## SiO2(101) (α-cristobalite, 4.9 single silanols/nm²), band of the bend of OH bonded to Si (mixed with the Si-O stretch of OH bonded to Si; motion of the slab's own bonds; the lower in wavenumber of 2 such; 3 modes per cell) at the reacting site after the step B-O-H* + HfCl4 → B-O-HfCl3* + HCl (earlier: BCl3 binds at O-H and loses Cl as HCl, then H2O replaces the grafted group's Cl with OH, releasing HCl (twice)), computational cell 1.6 nm² in area
GGA-PBEsol results
remark: not checked against measurements; the product may have lower forms
surface-normal component of the infrared intensity per cell: 140 km/mol

## clean Si(001)-2×1, band of the Si-H stretch of SiH bonded to Ge and two Si (one mode per cell) at the reacting site after the step SiH2Cl2(g) → SiHCl2* + H* (at the two atoms of one dimer (bare Si and bare Ge)), 2.4 nm² cell
r2SCAN+rVV10 results
remark: not checked against measurements; the product may have lower forms
surface-normal component of the infrared intensity per cell: 8.4 km/mol

## hydroxylated monoclinic HfO2(-111), with 2.3 terminal OH and 2.3 bridging OH per nm², band of the bend of OH bonded to two Hf (the 3rd highest in wavenumber of 5 such; 2 modes per cell) at the reacting site before the step O-H* + RuCp2 → O-Ru(C5H5)* + CpH, 1.3 nm² cell
GGA-PBEsol results
remark: not checked against measurements; rough, from few k-points
I_IR per cell (in-plane, x + y): 320 km/mol

## amorphous InGaZnO4 slab bearing 6.9 OH per square nanometer of surface, band of the symmetric C-H stretch of CH3 bonded to C (one mode per cell) at the reacting site before the step O-H* + O-ZnEt* → (O)2Zn* + C2H6 (earlier: ZnEt2 binds at O-H and loses Et as C2H6), computational cell 1.2 nm² in area
GGA-PBEsol results
remark: not checked against measurements; one small patch, and a learned potential made the glass; rough, from few k-points
I_IR per cell (in-plane, x + y): 44 km/mol

## clean (0001) surface of ruthenium, band of the scissor of NH2 bonded to two Ru (one mode per cell) at the reacting site before the step NH2* → NH* + H* (earlier: NH2 is adsorbed alone), computational cell 1.0 nm² in area
GGA-PBEsol results
remark: not checked against measurements
surface-normal component of the infrared intensity per cell: 33 km/mol